Calculated properties

Within GGA-PBE, Hf3V2N5 (space group R-3m) (+1% uniaxial strain along [0001]) is found to have a volume of 10.6 Å³ per atom.